First-principles data

tetragonal ordered PbS0.5Se0.5 (space group P4/mmm, #123), -2.4% (110) biaxial strain; LDA; strain normal to the (110) plane: 0.413 %